Calculated properties

* MnFeAu4Ag12 [P-1]: hybrid DFT (HSE06) (remark: doubtful: it includes the strain energy of another functional's geometry) energy of mixing ΔE_mix (reference states: MnAu2Ag6 and FeAu2Ag6, both in space group C2/m) 0.201 meV/atom